Q: What does r2SCAN+U+rVV10 give for Cr(NH₃)₂F₃ [C2/m]?
A: The electron DOS mass m_de is 5.6 m_e, the electron effective density of states (Nc) at 300 K is 3.3e+20 cm^-3, the splitting between the lowest CB and the next like-spin CB is 0.73 eV, the m_dh* is 35 m_e, the valence band effective density of states N_v at 300 K is 5.3e+21 cm^-3 and the splitting between the top valence band and the next same-spin band is 0.07 eV.

Q: What does DFT-r2SCAN give for ThH₂Po [Pmmn]?
A: The electron DOS mass m_de is 1.3 m_e, the electron effective density of states (Nc) at 300 K is 3.5e+19 cm^-3, the energy difference between the first and second conduction bands is 0.36 eV, the effective mass (holes) is 0.36 m_e, the m_dh* is 0.45 m_e and the valence band effective density of states N_v at 300 K is 7.5e+18 cm^-3.

Q: What does DFT-r2SCAN give for Ba₂HoRuO₆ [Fm3̄m]?
A: The electron DOS mass m_de is 1.5 m_e, the electron effective density of states (Nc) at 300 K is 4.6e+19 cm^-3, the splitting between the lowest CB and the next like-spin CB is 0.51 eV, the effective mass (holes) is 2.6 m_e, the m_dh* is 3.4 m_e and the valence band effective density of states N_v at 300 K is 1.5e+20 cm^-3.

Task: estimate the DFT-r2SCAN result for Rb₂AuNpO₆ [I4/mmm].
Answer: electron DOS mass m_de 46 m_e, electron effective density of states (Nc) at 300 K 7.7e+21 cm^-3, energy difference between the first and second conduction bands 0.36 eV, effective mass (holes) 1.2 m_e, m_dh* 3.6 m_e and valence band effective density of states N_v at 300 K 1.7e+20 cm^-3

Task: estimate the r2SCAN+rVV10 result for Cs₃Sc₂NpTe₆ [C2/m].
Answer: electron DOS mass m_de 1.1 m_e, electron effective density of states (Nc) at 300 K 2.9e+19 cm^-3, splitting between the lowest CB and the next like-spin CB 0.03 eV, effective mass (holes) 1.3 m_e, m_dh* 1.4 m_e and valence band effective density of states N_v at 300 K 3.9e+19 cm^-3

Task: estimate the DFT-r2SCAN result for Sr₃PtGa₁₀O₂₀ [C2/m].
Answer: electron DOS mass m_de 0.36 m_e, electron effective density of states (Nc) at 300 K 5.5e+18 cm^-3, energy difference between the first and second conduction bands 0.40 eV, effective mass (holes) 3.1 m_e, m_dh* 6.5 m_e and valence band effective density of states N_v at 300 K 4.2e+20 cm^-3

Q: What does DFT-r2SCAN give for RbK2LuV2O8 [P-3m1]?
A: The electron DOS mass m_de is 2.8 m_e, the electron effective density of states (Nc) at 300 K is 1.2e+20 cm^-3, the energy difference between the first and second conduction bands is 0.00 eV, the effective mass (holes) is 5.3 m_e, the m_dh* is 12 m_e and the valence band effective density of states N_v at 300 K is 1.1e+21 cm^-3.

Task: estimate the DFT-r2SCAN result for type-IV clathrate Si [P6/mmm].
Answer: electron DOS mass m_de 0.51 m_e, electron effective density of states (Nc) at 300 K 9.1e+18 cm^-3, energy difference between the first and second conduction bands 0.28 eV, effective mass (holes) 0.44 m_e, m_dh* 0.70 m_e and valence band effective density of states N_v at 300 K 1.5e+19 cm^-3
As measured, Si (Fd-3m) has a hole mass of 0.49 m_e (300 K).

Task: estimate the r2SCAN+U+rVV10 result for Rb2SnVI6 [Fm-3m].
Answer: electron DOS mass m_de 2.7 m_e, electron effective density of states (Nc) at 300 K 1.1e+20 cm^-3, splitting between the lowest CB and the next like-spin CB 0.06 eV, effective mass (holes) 7.1 m_e, m_dh* 13 m_e and valence band effective density of states N_v at 300 K 1.2e+21 cm^-3

Q: What does r2SCAN+rVV10 give for CsGdSiS₄ [P2₁2₁2₁]?
A: The electron DOS mass m_de is 39 m_e, the electron effective density of states (Nc) at 300 K is 6.1e+21 cm^-3, the splitting between the lowest CB and the next like-spin CB is 0.00 eV, the effective mass (holes) is 2.2 m_e, the m_dh* is 4.7 m_e and the valence band effective density of states N_v at 300 K is 2.5e+20 cm^-3.

Q: What does r2SCAN+rVV10 give for KAuI₆ [P1̄]?
A: The electron DOS mass m_de is 1.7 m_e, the electron effective density of states (Nc) at 300 K is 5.3e+19 cm^-3, the energy difference between the first and second conduction bands is 0.87 eV, the effective mass (holes) is 1.5 m_e, the m_dh* is 1.8 m_e and the valence band effective density of states N_v at 300 K is 6.2e+19 cm^-3.

Task: estimate the DFT-r2SCAN result for Cu₂ZnZrS₄ [I4̄2m].
Answer: electron DOS mass m_de 2.0 m_e, electron effective density of states (Nc) at 300 K 7.1e+19 cm^-3, energy difference between the first and second conduction bands 0.21 eV, effective mass (holes) 2.9 m_e, m_dh* 7.8 m_e and valence band effective density of states N_v at 300 K 5.4e+20 cm^-3